Simulation summary

Calculations on AuCuN<sub>2</sub>Ti<sub>4</sub> (space group P-6m2, #187) with r²SCAN yield a bulk modulus divided by modulus of rigidity of 2.20.
Calculations on CuMn<sub>2</sub>Zr<sub>3</sub> (space group P4/mmm, #123) with r2SCAN + spin-orbit coupling yield a magnetocrystalline anisotropy coefficient of 0.47 MJ/m³, a magnetocrystalline anisotropy energy of 0.16 meV per magnetic atom, an anisotropy field B<sub>a</sub> of 2.4 T, a dimensionless magnetic hardness (κ) of 1.54 and a theoretical maximum energy product of 49 kJ/m³.
Calculations on BaNiS<sub>3</sub>Ta (space group P2<sub>1</sub>/m, #11) with r²SCAN yield a mean Bader effective charge Q<sub>B</sub> of Ba of 1.42 e, a mean Bader effective charge Q<sub>B</sub> of Ni of 0.29 e, a mean Bader effective charge Q<sub>B</sub> of Ta of 1.83 e and a mean Bader effective charge Q<sub>B</sub> of S of -1.18 e.
With r2SCAN + spin-orbit coupling, we obtain for Ni<sub>6</sub>RuV<sub>2</sub> (space group C2/m, #12) a magnetocrystalline anisotropy coefficient of 0.12 MJ/m³, a magnetocrystalline anisotropy energy of 0.0086 meV per magnetic atom, an anisotropy field B<sub>a</sub> of 1.5 T, a dimensionless magnetic hardness (κ) of 1.86 and a theoretical maximum energy product of 9 kJ/m³.
Calculations on PtRhTa<sub>2</sub> (space group I4/mmm, #139) with r²SCAN yield a tantalum electric field gradient (V<sub>zz</sub>) of 1.38 ×10²¹ V/m², a magnitude of the Ta quadrupole coupling constant of 106 MHz and a frequency of the uppermost Ta NQR line of 22.6 MHz.
With HSE, we obtain for Mn<sub>5</sub>NaS<sub>8</sub> (space group P1, #1) a theoretical minimum direct band gap of 1.00 eV.
Calculations on CrLi<sub>2</sub>S<sub>4</sub>Ti (space group P2/m, #10) with r2SCAN + spin-orbit coupling yield a magnetocrystalline anisotropy coefficient of 0.0086 MJ/m³ and a magnetocrystalline anisotropy energy of 0.0034 meV per magnetic atom.
Calculations on BaCoF4 (space group I4/mcm) with r2SCAN+U shifted to the HSE06 gap yield a n<sub>⊥c</sub> (λ = 589 nm) of 1.52 and a refractive index n<sub>c</sub> at 589 nm of 1.54.